Calculated properties

Calculations on the gas-phase adduct of Ta(CH3)3Cl2 with HI preceding protonolysis to Ta(CH3)2Cl2I and CH4 (singlet state) with ωB97X-D3(BJ) yield a S_rel (298 K, 1 bar, separated reactants as zero) of -106.8 J/(mol K) and a net Hirshfeld charge on the first reactant moiety of -0.03 e.